Calculated properties

Formula & Symmetry & Case & experiment & Functional & Remark & Calculated smallest direct gap [eV] \\
\hline
Mg$_{3}$CdPbSeTe$_{4}$ & Cm & - & - & DD-RSH-CAM & - & 2.716 \\
ordered Cd$_{0.75}$Hg$_{0.25}$Te & Fmm2 & +0.75% uniaxial strain along [110] & Cd0.75Hg0.25Te (alloy, F-43m): optical gap = 1.15 eV (film, electrodeposited as x = 0.72, annealed at 300 C with Hg loss, optical absorption) & GW (G0W0 from r2SCAN) & - & 1.119 \\
Na$_{2}$ThSb$_{2}$ & P$\bar{3}$m1 & +2.25% shear strain between [1-100] and [11-20] & - & r2SCAN & doubtful: the k-points may have missed a band edge, or a crossing of bands & 1.470 \\
Al4P2AsSb & P3m1 & - & - & B3PW91 & - & 1.537 \\